cubic Al3Sc (Pm-3m, #221) (L12 structure, in shear on (001) along [110], other stresses relaxed) was studied in DFT-r2SCAN (remark: past the first instability in r2SCAN), where its elastic strain energy per atom at a shear strain of 24.5% equals 207.0 meV/atom, its elastic strain energy per atom at a shear strain of 28% equals 254.0 meV/atom, its elastic strain energy per atom at a shear strain of 31.5% equals 301.0 meV/atom and its elastic strain energy per atom at a shear strain of 35% equals 345.8 meV/atom. A potassium-on-zirconium substitution (K_{Zr}) in HfZrO4 (P21, #4) (an ordered alloy) was studied in DFT-r2SCAN (remark: this charge state isn't settled), where its nearest-neighbour distance d_NN of K (neighbour: O), charge +3 equals 2.34 Å and its magnitude of the K displacement from its lattice site for defect charge +3 equals 0.77 Å.